Calculated properties

crystal & system & method & remark & result \\
\hline
H$_3$O⁺-assisted hydrolysis of Al(OH)$_2$(H$_2$O)–OAl(OH)$_2$(H$_2$O) (a cluster mimicking Al$_2$O$_3$) at the Al–O bond in water & with 3 extra water molecules treated explicitly, 1 mol L⁻¹ etchant, via hydrolysis & PBE0-D3(BJ)/SMD//B3LYP-D4 & this method missed its lab check; includes the metal's uptake of water; the metal may hold too few waters; forms with a further bridge, which can be much lower, were left out & relative free energy of the product complex (PC) at 25 °C, with the sum of the isolated reactants set to zero -20.6 kJ mol⁻¹ \\
gas-phase dissociation BMe2(Me-amd) → BMe(Me-amd) + CH3 & Me-amd: N,N'-dimethylacetamidinato & PBE0-D3(BJ)//ωB97X-D3(BJ) & not checked against measurements & 0 K bond dissociation energy 3.31 eV \\